DFT results

HSE gives a complex of a Ga vacancy and 2 added H near the a-SiO2/a-InGaZnO4 interface (2.6 Å into the a-InGaZnO4 from interface 1) (remark: one site in one model; a metastable level; includes a wider rearrangement of the stack; an unsure charge correction; this method missed its lab check) a (+4/+3) charge transition level above the a-InGaZnO4 VBM of 1.39 eV. TASK predicts that interstitial oxygen near the interface between amorphous Al2O3 and the underlying amorphous InGaZnO4 (2.3 Å from interface 1 in a-InGaZnO4, bonded to 2 O for q = +2 and to 2 Ga + 1 Zn for q = -2) (remark: one site in one model; one charge is only metastable; the glass itself may hold the carrier; includes a wider rearrangement of the stack; the defect moves or rebonds away from this site; the same calculation in HSE06 missed its lab check) has a (+2/0) charge transition level above the a-InGaZnO4 VBM of -0.20 eV. HISS predicts that interstitial hydrogen near the interface between amorphous HfO2 and the underlying amorphous InGaZnO4 (z = 5.4 Å into a-InGaZnO4 (z = 0 at interface 2), nearest bonded atoms 1 O at q = +1 and 1 O at q = -1) (remark: one site in one model; a metastable level in HSE06; the glass itself may hold the carrier; the H stays a proton, with its electrons on the stack's own atoms; the same calculation in HSE06 missed its lab check) has a (0/-1) charge transition level above the a-InGaZnO4 VBM of 3.21 eV.